We ran dielectric-dependent PBE0 on amorphous Al2O3 on Ge7Sn (remark: a learned potential made the glass; this method failed its lab check) and found that its calculated E$_{g}$,ins is 7.250 eV.

When 1L-SnO supported on TiC (100) is calculated with r²SCAN+rVV10, the work of adhesion W$_{adh}$ for rigid separation is 0.745 J m⁻², the equilibrium interlayer distance d$_{eq}$ is 2.638 Å, the contact work function is 4.516 eV and the vacuum level shift on adding the 2D layer is -1.110 eV.

When TiRu on top of 4H-SiC (000-1) is calculated with r²SCAN, the interface energy is 2.51 J m⁻².

We ran r²SCAN+rVV10 with HSE06 band edges on a SnSe (010) [Cmcm]/orthorhombic SrHfO$_{3}$ (010) stack and found that its VBO (SnSe − SrHfO$_{3}$) is 2.92 eV and its CBO (SnSe − SrHfO$_{3}$) is -2.33 eV.

When cubic BP (110) on a tetragonal BaSrTi$_{2}$O$_{6}$ (100) [perovskite (110)] substrate is calculated with r²SCAN+rVV10, the work of separation is 1.70 J m⁻², the shortest film–substrate distance is 1.46 Å and the interface dipole barrier is 1.89 eV.

We ran r²SCAN+rVV10 on orthorhombic MoO$_{3}$ (100) on a tetragonal LaCuOS (102) substrate and found that its work of separation is 0.87 J m⁻², its shortest film–substrate distance is 2.47 Å and its interface dipole barrier is 2.39 eV.

We ran HSE06 on a tetragonal AlInP$_{2}$ (100) [zincblende (110)]/tetragonal InGaP$_{2}$ (112) [zincblende (110)] stack, coincidence cell 3 (remark: not checked against measurements) and found that its VBO (AlInP$_{2}$ − InGaP$_{2}$) is -0.21 eV and its CBO (AlInP$_{2}$ − InGaP$_{2}$) is 0.17 eV.

When crystalline ReRh on top of a-HfO$_{2}$, with 2 interfacial O atoms per nm² is calculated with r²SCAN (remark: a learned potential made the glass; this method failed its lab check), the metal gate effective work function is 4.679 eV.